Calculations on a surface O atom (bonded to 2 Hf, and to Zn of the adsorbate; 0.7 Å below the adsorbate-free surface's top heavy atom; one of 2 alike) beside the adsorbed product of the step O-H* + ZnEt2 → O-ZnEt* + C2H6 on hydroxyl-covered monoclinic HfO₂(001) with a bridging OH density of 7.6 × 10¹⁴ cm⁻² (θ = 0.95 nm⁻²) with HSE06 ΔSCF on r2SCAN+rVV10 geometries (remark: its lab check passed, but had no case like this; the product may have lower forms) yield an O 1s binding energy (referenced to the vacuum level of the adsorbate-free surface, calibrated to one measured line) of 534.83 eV and an oxygen 1s core-electron binding energy shift (ΔCEBE) from the same level in the substrate of -0.48 eV.
Calculations on the etch step (*O)3SiF + HF(g) + H2O(g) → (*O)2SiF2 + *OH + H2O(g) (HF breaking the Si-O back bond, with H2O as the proton's relay; once the site has reacted with 1 HF) on bare α-quartz SiO2(0001), closed by siloxane bridges (1.44 nm² cell) with RPBE//r2SCAN+rVV10 (remark: not checked against measurements) yield an E(slab with both reactants co-adsorbed) − E(slab) − ΣE(isolated molecules) of -0.29 eV, a net energy change from isolated reactants to isolated products of 0.44 eV, a reaction energy ΔE at the most favourable site found (isolated reactants to isolated products) of -0.07 eV and a ΔE (separated reactants → adsorbed products) of 0.32 eV.
Calculations on an Au substitutional on Al in α-Al₂O₃ (charge 0, spin 1, about C3 symmetry, nucleus: Au with 6 O at 2.06 to 2.16 Å, part of the defect and with the most spin) with DD-PBE0 on HSE06 geometries (remark: transition-metal guests' couplings missed their lab check; the orbital term is left out, and may be large) yield an isotropic hyperfine parameter a for ¹⁹⁷Au of -162 MHz and a gold-197 anisotropic hf parameter b (A∥ = a + 2b) of -1.66 MHz.
Calculations on the reaction Mo(CH2CHCH2)Cp(CO)2* → MoCp(CO)2* + CH2CHCH2* on Mo(321) precovered with 10.8 NH per nm² (1.67 nm² surface supercell) with harmonic transition-state theory on RPBE//rev-vdW-DF2 (remark: an adsorbed state may be short-lived; it may split as it lands; only an estimate, as no saddle converged; may be too fast, as any rise to the separated fragments isn't counted; the reactant is unbound in this method, so this means little) yield a log10 of the forward rate coefficient in s⁻¹ at 200 °C of -11.1, a log10 of the forward rate coefficient in s⁻¹ at 300 °C of -7.1 and a log10 of the forward rate coefficient in s⁻¹ at 400 °C of -4.3.
Calculations on the intermediate in the aqueous cleavage of the Si-C bond of Si(OH)3-CH3 (a cluster model of a low-k organosilicate) by F⁻ (no further explicit waters, etchant at 1 mol/L, associative path; at this point: adduct) with ωB97M-V/SMD//B3LYP-D4 yield a Wiberg index of the scissile Si–C bond to the leaving group of 0.74, an IAO net charge q(Si) of the central atom of 1.82 e, a charge of the departing C atom in the intrinsic atomic orbital basis of -0.94 e and a WBI of the newly formed Si–F bond of 0.41.
Calculations on a 3-atom Mg nanocluster on the Si(100)-(2×1) surface whose dimer atoms are each terminated by one H (minimum-energy configuration found, non-reacted with the surface) with r2SCAN+rVV10 (remark: this method missed its lab check; the intact adatom is only metastable) yield a −E_form per atom of the adsorbed cluster, relative to isolated adatoms (positive = stable) of 0.25 eV and an E_detach (one atom to an isolated adatom) of 0.40 eV.
With GGA-PBEsol, we obtain for intergranular boron diffusion along the Σ3(112)[11̄0] symmetrical tilt boundary in fcc rhodium (remark: the same calculation in r2SCAN missed its lab check) a Q along [11̄0] (formation + migration) of 1.18 eV, a Q along [111̄] (formation + migration) of 2.89 eV, a minimum activation energy over directions, referenced to bulk diffusion of -1.13 eV and a segregation-corrected activation energy difference, Qgb + E_seg − Q_bulk (easiest direction) of -2.38 eV.
Calculations on the 108 O atoms in a-Ga₂O₃ (defect-free, melt-quenched sample 8) with r²SCAN (remark: not checked against measurements; a learned potential made the glass) yield a site-to-site standard deviation of the initial-state oxygen 1s core-level shift of 0.36 eV, a most negative initial-state O 1s XPS chemical shift from the mean binding energy of -1.10 eV and a highest initial-state O 1s binding energy minus the mean for the same atoms of 0.71 eV.
With r2SCAN on HSE06 geometries, we obtain for a K substitutional on Ga in GaN (charge 0, spin 1, about Cs symmetry, nucleus: Ga with 4 N at 1.94 to 2.00 Å, 4.95 Å from the atom with the most spin) (remark: the isotropic part lacks core polarization; in a test radical the isotropic part was over 25% off the all-electron value) an A_iso(⁶⁹Ga) of -4.70 MHz and a Ga-69 dipolar hyperfine constant A_dip (A∥ = A_iso + 2A_dip) of 0.09 MHz.
Calculations on β-Si₃N₄(101̄0) terminated by 4.5 NH₂ and 4.5 NH per nm², after substitution of 1.5 NH₂ per nm² by F (surface unit cell of 1.32 nm²) with HSE06//r2SCAN+rVV10 yield a highest occupied state of the slab's upper half relative to the vacuum level of -5.77 eV and a CBM of the slab's upper half vs. vacuum of -0.77 eV.